Simulation summary

crystal & system & theory & remark & Zn 1s binding energy shift in the initial-state approximation, relative to the Zn mean in the pristine film [eV] & defect-induced initial-state shift in the Zn 1s binding energy of the same atom [eV] \\
\hline
amorphous oxide with a metal composition of In:Ga:Zn = 1:1:4 & Zn atom (bonded to 4 O; 2.85 Å from the defect) at interstitial H (charge -1; as a hydroxyl; nearest metals Ga at 2.5 Å, Zn at 2.6 Å, Zn at 2.6 Å, Zn at 2.9 Å and Ga at 2.9 Å) & DFT-r2SCAN & not checked against measurements; a learned potential made the glass; it may ionize in a larger cell; metals trap two of the electrons, and in HSE06 such forms are almost never as stable as charge +1; without the cell's charged background, about 0.2 eV higher per unit of positive charge; with the core hole its sign may differ & -0.52 & -0.05 \\